DFT-PBEsol predicts that RbIrS2 (rubidium iridium sulfide) (R3m) has a V/N of 20.7 Å3/atom.
DFT-r2SCAN gives NaFeS3 (R-3) (-2% biaxial strain in the (0001) plane) a V/N of 18.7 Å3/atom.
DFT-HSE06 predicts that Hg4O2TeS (Cm) has a V/N of 22.8 Å3/atom.
GFN1-xTB (tight binding) gives SiN2 (Pa-3) a V/N of 7.7 Å3/atom.
DFT-r2SCAN predicts that Sc2Hf2O7 (scandium hafnium oxide) (C2/m) has a V/N of 14.5 Å3/atom.
HSE06+D3(BJ) predicts that N2S3O2 (C2/c) (under 4 GPa) has a V/N of 14.1 Å3/atom.
DFT-PBEsol gives Be2SSe (I-42d) (at 16 GPa) a V/N of 13.5 Å3/atom.
r2SCAN+D3(BJ)+SOC predicts that RbZnInBr6 (rubidium zinc indium bromide) (P312) has a V/N of 34.0 Å3/atom.
AM05 predicts that Rb2CdF2Cl2 (I4/mmm) (at 3 GPa) has a V/N of 22.1 Å3/atom.
DFT-PBEsol predicts that HfSi5C4Ge2 (P3m1) has a V/N of 13.9 Å3/atom.
BLYP gives CsNaCdSe2 (cesium sodium cadmium selenide) (I-4m2) a V/N of 34.3 Å3/atom.
PET-OMat-S (machine-learned potential) gives NbTiGe (niobium titanium germanide) (I4/mmm) a V/N of 16.6 Å3/atom.